First-principles data

With r2SCAN+rVV10, we obtain for triclinic praseodymium ruthenium bromide Pr₆RuBr₁₀ (P-1) an elastic constant (C45) of 4.0 GPa, an elastic constant (C46) of -1.8 GPa and an elastic constant (C56) of -0.3 GPa.

With r2SCAN+U, we obtain for hexagonal thallium cobalt trichloride (P6₃/mmc) (remark: elastically unstable) an elastic constant (C11) of 42.2 GPa, an elastic constant (C12) of 17.4 GPa, an elastic constant (C13) of 9.9 GPa, an elastic constant (C33) of 60.5 GPa and an elastic constant (C44) of -1.8 GPa.